{"compound": "ZrMnPt2", "space_group": "#139", "system": "(100) slab, 8.0 Å film", "method": "mBEEF", "work function φ [eV]": 4.21}
{"compound": "Sb4Se3Te3", "system": "lead on the antimony site (PbSb) (site 2 of 4) in a sheet, 1 in 8", "method": "r²SCAN", "remark": "doubtful", "work function φ [eV]": 5.44}
{"compound": "NbVSi", "space_group": "#62", "system": "(001) slab, 15.7 Å film", "method": "HSE06", "work function φ [eV]": 4.08}
{"compound": "TaPt2", "space_group": "#62", "system": "(001) slab, 12.8 Å film", "method": "mBEEF", "work function φ [eV]": 4.26}
{"compound": "Zr2N", "space_group": "#141", "system": "(001) slab, 7.1 Å film", "method": "r2SCAN+SOC", "work function φ [eV]": 3.25}
{"compound": "Ba8Au2P", "space_group": "C2/m", "system": "(100) surface, 13.2 Å film", "method": "PBEsol", "work function φ [eV]": 2.43}
{"compound": "Ca3Pd2As4", "space_group": "#12", "system": "(110) slab, 8.1 Å film", "method": "rMS-RPBEl", "work function φ [eV]": 3.42}
{"compound": "Sc3GeS2", "space_group": "#164", "system": "(11-20) slab, 7.4 Å film", "method": "r2SCAN+SOC", "work function φ [eV]": 3.68}
{"compound": "SrRhZnIn", "space_group": "R3m", "system": "(11-20) surface, 4.4 Å film", "method": "optPBE-vdW", "work function φ [eV]": 3.28}
{"compound": "YZn2Ge2", "space_group": "#63", "system": "(001) slab, 4.0 Å film", "method": "PBEsol", "work function φ [eV]": 4.29}
{"compound": "Ta8Ir", "space_group": "#139", "system": "(110) slab, 20.5 Å film", "method": "HSE12s", "work function φ [eV]": 4.95}
{"compound": "Ba2Pb", "space_group": "Pnma", "system": "(001) surface, 5.3 Å film", "method": "HSE06", "work function φ [eV]": 1.78}
{"compound": "MgRuCoSi", "space_group": "F-43m", "system": "(110) surface, 6.2 Å film", "method": "BEEF-vdW", "work function φ [eV]": 4.43}
{"compound": "RuPtAl4", "space_group": "#166", "system": "(11-20) slab, 6.2 Å film", "method": "BEEF-vdW", "work function φ [eV]": 4.53}
{"compound": "PtB", "space_group": "P-3m1", "system": "(11-20) surface, 9.2 Å film", "method": "PBEsol", "work function φ [eV]": 5.22}
{"compound": "Ta2WGe3Si3", "space_group": "#5", "system": "(001) slab, 19.8 Å film", "method": "LDA", "work function φ [eV]": 4.46}